optB88-vdW//r2SCAN+rVV10 run on methylated amorphous SiO2 (a model of SiOCH), with 2.8 Si-CH3 and 1.4 OH per nm², reaction O-[C3H9Si]* + Cu(dmap)2 → O-Cu(dmap)* + [C3H9Si]dmap (Cu(dmap)2 = bis(1-dimethylamino-2-propoxo)copper) at a full inhibitor layer of (dimethylamino)trimethylsilane (bound by SiMe3(NMe2) + H* → SiC3H9* + C2H7N; 0.7 per nm²), 1.45 nm² cell (remark: not checked against measurements; one patch of a glass that a learned potential made; the slab may have a lower form) finished: apparent activation energy relative to the separated reactants = 0.35 eV, barrier height measured from the adsorbed state = 1.56 eV, ΔE_rxn (separated reactants → adsorbed products) = -0.43 eV, reaction energy between isolated reactants and isolated products = 0.42 eV
r2SCAN+rVV10 run on amorphous HfO2 with 6.7 OH/nm², reaction Hf(NMe2)4 → HfC8H24N4(H)* (in which the surface's O-H bond parts, with what it took from the surface in brackets; Hf(NMe2)4 = tetrakis(dimethylamido)hafnium) at a full inhibitor layer of isopropanol (bound by iPrOH + OH* → C3H7O* + H2O; 5.0 per nm²), 1.19 nm² cell (remark: not checked against measurements; a product has no bond to the surface, and might desorb; one patch of a glass that a learned potential made) finished: ΔE_rxn (separated reactants → adsorbed products) = 0.57 eV
transition-state theory on optB88-vdW//r2SCAN+rVV10 run on pristine Cu(111), reaction Ru(tmm)(CO)3 → Ru(tmm)(CO)2* + CO* (Ru(tmm)(CO)3 = tricarbonyl(trimethylenemethane)ruthenium) at a full inhibitor layer of butyltrihydroxysilane (bound by Si(nBu)(OH)3 → SiC4H11O3* + ½ H2; 5.4 per nm²), less one molecule per cell,, 1.48 nm² cell, gas at 10 Pa (remark: not checked against measurements; a lower path may exist; a surface atom is drawn up, over an unknown barrier; from a constrained structure, not a true saddle; its electronic state is in doubt; the inhibitors move aside, over an unknown barrier; the reference layer relaxed to a lower form; with estimated vibrations) finished: log10 of the surface reaction rate constant relative to the adsorbed state, k in s⁻¹, T = 250 °C = -24.3
RPBE//r2SCAN+rVV10 run on TiN(111), with a full layer of NH in the places of the next N, reaction MoF6 → MoF5* + F*, 0.93 nm² cell (remark: not checked against measurements) finished: adsorbed-product state energy with respect to the isolated reactants (with annealing of the surface) = -0.75 eV
transition-state theory on rev-vdW-DF2//r2SCAN+rVV10 run on pristine Ru(0001), reaction Ru(tmm)(CO)3 → Ru(tmm)(CO)2* + CO* (Ru(tmm)(CO)3 = tricarbonyl(trimethylenemethane)ruthenium) at a full inhibitor layer of butyl(dimethylamino)dimethylsilane (bound by SiMe2(nBu)(NMe2) → SiC8H20N* + ½ H2; 1.9 per nm²), 1.57 nm² cell, gas at 10 Pa (remark: not checked against measurements; from a constrained structure, not a true saddle; the inhibitors move aside, over an unknown barrier; the rate leaves out the wait in a deeper state, so may be far too fast; the top may be a constrained point on the way into the layer; with estimated vibrations) finished: log10 of the net rate per site in s⁻¹ at 150 °C, ignoring competing reactions = -4.1, log10 of the net rate per site in s⁻¹ at 250 °C, ignoring competing reactions = -3.6, log10 of the net rate per site in s⁻¹ at 350 °C, ignoring competing reactions = -3.3
r2SCAN+rVV10 run on bare W(110), full inhibitor layer of pinacolborane (bound by HBpin → BC6H12O2* + ½ H2), 1.48 nm² cell, 2.7 molecules per nm² finished: mean net Bader charge of the largest adsorbed fragment per molecule = -0.59 e